Task: estimate the rev-vdW-DF2 result for the reaction cyclo[CCH2CH2CHCCHCH2CH]* + O* → cyclo[CCCH2CH2CCHCH2CH]* + OH* on Ir(111).
Answer: length of the breaking C-H bond in the transition state 1.33 angstrom, d<sub>TS</sub>(H-O), forming bond 1.38 angstrom, magnitude of the TS imaginary frequency with the slab atoms held fixed 1381 1/cm, q<sub>Bader</sub>(ads) at the TS -1.06 e and ZPE(TS) − ZPE(reactant state) -0.12 eV

Task: estimate the rev-vdW-DF2 result for dissociation of adsorbed CH<sub>3</sub>O into HCHO* and H* on Si-terminated NbSi<sub>2</sub>(10-12).
Answer: length of the breaking C-H bond in the transition state 1.65 angstrom, magnitude of the TS imaginary frequency with the slab atoms held fixed 800 1/cm, q<sub>Bader</sub>(ads) at the TS -1.13 e and ZPE(TS) − ZPE(reactant state) -0.18 eV

Task: estimate the rev-vdW-DF2 result for the loss of one H atom from adsorbed CH<sub>2</sub>C(C)CHO to the Ru(10-15) surface, leaving CH<sub>2</sub>C(C)CO* and H*.
Answer: length of the breaking C-H bond in the transition state 1.52 angstrom, magnitude of the TS imaginary frequency with the slab atoms held fixed 794 1/cm, q<sub>Bader</sub>(ads) at the TS -1.36 e and ZPE(TS) − ZPE(reactant state) -0.16 eV

Q: What does rev-vdW-DF2 give for CH<sub>2</sub>OH* dissociation to CHOH* and H* on the Mo/N termination of β-Mo<sub>2</sub>N(001) (remark: the program warned about an electronic state)?
A: The length of the breaking C-H bond in the transition state is 1.69 angstrom, the magnitude of the TS imaginary frequency with the slab atoms held fixed is 760 1/cm, the q<sub>Bader</sub>(ads) at the TS is -0.74 e and the ZPE(TS) − ZPE(reactant state) is -0.15 eV.

Q: What does rev-vdW-DF2 give for dissociation of adsorbed C<sub>2</sub>H<sub>5</sub> into CH<sub>3</sub>CH* and H* on Al-terminated RuAl(100)?
A: The length of the breaking C-H bond in the transition state is 1.53 angstrom, the magnitude of the TS imaginary frequency with the slab atoms held fixed is 1272 1/cm, the q<sub>Bader</sub>(ads) at the TS is -1.24 e and the ZPE(TS) − ZPE(reactant state) is -0.19 eV.

Q: What does rev-vdW-DF2 give for the loss of one H atom from adsorbed CH<sub>2</sub>CH to the Cu(111) surface, leaving C<sub>2</sub>H<sub>2</sub>* and H*?
A: The length of the breaking C-H bond in the transition state is 1.56 angstrom, the magnitude of the TS imaginary frequency with the slab atoms held fixed is 914 1/cm, the q<sub>Bader</sub>(ads) at the TS is -0.68 e and the ZPE(TS) − ZPE(reactant state) is -0.16 eV.

Task: estimate the rev-vdW-DF2 result for the loss of one H atom from adsorbed C<sub>2</sub>H<sub>5</sub> to the Rh(211) surface, leaving C<sub>2</sub>H<sub>4</sub>* and H*.
Answer: length of the breaking C-H bond in the transition state 1.43 angstrom, magnitude of the TS imaginary frequency with the slab atoms held fixed 722 1/cm, q<sub>Bader</sub>(ads) at the TS -0.08 e and ZPE(TS) − ZPE(reactant state) -0.11 eV

Task: estimate the rev-vdW-DF2 result for the reaction Ta(N(CH3)2)* → Ta(CH3NCH2)* + H* on N-terminated ε-TaN(10-11) (remark: the barrier may be too low, as DFT didn't follow the whole path).
Answer: length of the breaking C-H bond in the transition state 1.54 angstrom, magnitude of the TS imaginary frequency with the slab atoms held fixed 814 1/cm, q<sub>Bader</sub>(ads) at the TS 0.78 e and ZPE(TS) − ZPE(reactant state) -0.15 eV

Q: What does rev-vdW-DF2 give for the loss of one H atom from adsorbed CH<sub>3</sub>CCH<sub>2</sub> to the W(110) surface, leaving CH<sub>3</sub>CCH* and H* (remark: the saddle is mainly another motion than the bond's breaking)?
A: The length of the breaking C-H bond in the transition state is 1.22 angstrom, the magnitude of the TS imaginary frequency with the slab atoms held fixed is 180 1/cm, the q<sub>Bader</sub>(ads) at the TS is -1.08 e and the ZPE(TS) − ZPE(reactant state) is -0.03 eV.

Q: What does rev-vdW-DF2 give for dissociation of adsorbed CH<sub>3</sub>C(CH<sub>3</sub>)NCHC into CH<sub>3</sub>C(CH<sub>2</sub>)NCHC* and H* on Si-terminated NiSi<sub>2</sub>(111)?
A: The length of the breaking C-H bond in the transition state is 1.61 angstrom, the magnitude of the TS imaginary frequency with the slab atoms held fixed is 878 1/cm, the q<sub>Bader</sub>(ads) at the TS is -1.77 e and the ZPE(TS) − ZPE(reactant state) is -0.15 eV.

Q: What does rev-vdW-DF2 give for dissociation of adsorbed CH<sub>3</sub>CCH into CH<sub>3</sub>CC* and H* on Al-terminated Al<sub>3</sub>Ta(110)?
A: The length of the breaking C-H bond in the transition state is 1.63 angstrom, the magnitude of the TS imaginary frequency with the slab atoms held fixed is 661 1/cm, the q<sub>Bader</sub>(ads) at the TS is -2.24 e and the ZPE(TS) − ZPE(reactant state) is -0.17 eV.

Q: What does rev-vdW-DF2 give for the surface step CHCHCHC* + O* → CCHCHC* + OH* on the (111) face of nickel?
A: The length of the breaking C-H bond in the transition state is 1.45 angstrom, the d<sub>TS</sub>(H-O), forming bond is 1.29 angstrom, the magnitude of the TS imaginary frequency with the slab atoms held fixed is 1653 1/cm, the q<sub>Bader</sub>(ads) at the TS is -1.43 e and the ZPE(TS) − ZPE(reactant state) is -0.16 eV.

Task: estimate the rev-vdW-DF2 result for CH<sub>2</sub>CH(a) → CH<sub>2</sub>C(a) + H(a) on CoAl(110)-Al/Co.
Answer: length of the breaking C-H bond in the transition state 1.58 angstrom, magnitude of the TS imaginary frequency with the slab atoms held fixed 709 1/cm, q<sub>Bader</sub>(ads) at the TS -0.98 e and ZPE(TS) − ZPE(reactant state) -0.13 eV

Q: What does rev-vdW-DF2 give for the reaction CHC* → C2* + H* on Mo(111)?
A: The length of the breaking C-H bond in the transition state is 1.50 angstrom, the magnitude of the TS imaginary frequency with the slab atoms held fixed is 1012 1/cm, the q<sub>Bader</sub>(ads) at the TS is -1.73 e and the ZPE(TS) − ZPE(reactant state) is -0.11 eV.

Task: estimate the rev-vdW-DF2 result for H transfer from adsorbed cyclo[CCH<sub>2</sub>CHCHCHCH<sub>2</sub>CH<sub>2</sub>CH] to the Si-terminated IrSi(011) surface (indexed with b < a < c) to form adsorbed cyclo[CCHCH<sub>2</sub>CH<sub>2</sub>CHCHCHCH].
Answer: length of the breaking C-H bond in the transition state 1.64 angstrom, magnitude of the TS imaginary frequency with the slab atoms held fixed 337 1/cm, q<sub>Bader</sub>(ads) at the TS -1.04 e and ZPE(TS) − ZPE(reactant state) -0.18 eV

Q: What does rev-vdW-DF2 give for the surface step CCHCHCHC* + O* → CCHCCHC* + OH* on the (0001) face of cobalt?
A: The length of the breaking C-H bond in the transition state is 1.46 angstrom, the d<sub>TS</sub>(H-O), forming bond is 1.28 angstrom, the magnitude of the TS imaginary frequency with the slab atoms held fixed is 1530 1/cm, the q<sub>Bader</sub>(ads) at the TS is -2.01 e and the ZPE(TS) − ZPE(reactant state) is -0.19 eV.

Task: estimate the rev-vdW-DF2 result for the reaction Ni(tmeda)* → Ni(CH3N(CH3)CH2CHN(CH3)CH3)* + H* on Ni-terminated δ-Ni2Si(100) (axes b < a < c) (tmeda: tetramethylethylenediamine) (remark: the barrier may be too low, as DFT didn't follow the whole path).
Answer: length of the breaking C-H bond in the transition state 1.58 angstrom, magnitude of the TS imaginary frequency with the slab atoms held fixed 159 1/cm, q<sub>Bader</sub>(ads) at the TS 0.27 e and ZPE(TS) − ZPE(reactant state) -0.20 eV

Task: estimate the rev-vdW-DF2 result for H transfer from adsorbed CH<sub>2</sub> to the Si/Ti-terminated C54-TiSi<sub>2</sub>(131) surface (unit cell with a < b < c) to give CH* and H*.
Answer: length of the breaking C-H bond in the transition state 1.66 angstrom, magnitude of the TS imaginary frequency with the slab atoms held fixed 1079 1/cm, q<sub>Bader</sub>(ads) at the TS -1.52 e and ZPE(TS) − ZPE(reactant state) -0.12 eV

Task: estimate the rev-vdW-DF2 result for the reaction CH3C(CH2)C(CH3)CH3* → dmbd* + H* on Ru/Si-terminated CsCl-type RuSi(110) (dmbd: 2,3-dimethylbutadiene).
Answer: length of the breaking C-H bond in the transition state 1.66 angstrom, magnitude of the TS imaginary frequency with the slab atoms held fixed 377 1/cm, q<sub>Bader</sub>(ads) at the TS -0.11 e and ZPE(TS) − ZPE(reactant state) -0.17 eV

Task: estimate the rev-vdW-DF2 result for the reaction CH3CH* → CH3C* + H* on Al-terminated Al3Ti(110).
Answer: length of the breaking C-H bond in the transition state 1.64 angstrom, magnitude of the TS imaginary frequency with the slab atoms held fixed 740 1/cm, q<sub>Bader</sub>(ads) at the TS -2.08 e and ZPE(TS) − ZPE(reactant state) -0.15 eV

Task: estimate the rev-vdW-DF2 result for CCHCHCHC(a) → CCHCHCC(a) + H(a) on RhAl(110)-Al/Rh.
Answer: length of the breaking C-H bond in the transition state 1.45 angstrom, magnitude of the TS imaginary frequency with the slab atoms held fixed 723 1/cm, q<sub>Bader</sub>(ads) at the TS -1.56 e and ZPE(TS) − ZPE(reactant state) -0.17 eV

Q: What does rev-vdW-DF2 give for the reaction CH* → C* + H* on Si-terminated MnP-type RhSi(011) (axes b < a < c)?
A: The length of the breaking C-H bond in the transition state is 1.65 angstrom, the magnitude of the TS imaginary frequency with the slab atoms held fixed is 866 1/cm, the q<sub>Bader</sub>(ads) at the TS is -1.48 e and the ZPE(TS) − ZPE(reactant state) is -0.13 eV.

Q: What does rev-vdW-DF2 give for CH<sub>3</sub>CHCH(a) → CH<sub>3</sub>CCH(a) + H(a) on IrAl(110)-Al/Ir?
A: The length of the breaking C-H bond in the transition state is 1.38 angstrom, the magnitude of the TS imaginary frequency with the slab atoms held fixed is 492 1/cm, the q<sub>Bader</sub>(ads) at the TS is -0.57 e and the ZPE(TS) − ZPE(reactant state) is -0.13 eV.

Task: estimate the rev-vdW-DF2 result for C<sub>2</sub>H<sub>2</sub>(a) → CHC(a) + H(a) on Ti<sub>5</sub>Si<sub>3</sub>(0001)-Si/Ti (remark: the program warned about an electronic state; the barrier may be too low, as DFT didn't follow the whole path).
Answer: length of the breaking C-H bond in the transition state 1.56 angstrom, magnitude of the TS imaginary frequency with the slab atoms held fixed 850 1/cm and ZPE(TS) − ZPE(reactant state) -0.14 eV

Task: estimate the rev-vdW-DF2 result for the reaction CHCC* → CCC* + H* on Si-terminated ZrSi2(021) (axes c < a < b).
Answer: length of the breaking C-H bond in the transition state 1.51 angstrom, magnitude of the TS imaginary frequency with the slab atoms held fixed 1214 1/cm, q<sub>Bader</sub>(ads) at the TS -2.27 e and ZPE(TS) − ZPE(reactant state) -0.14 eV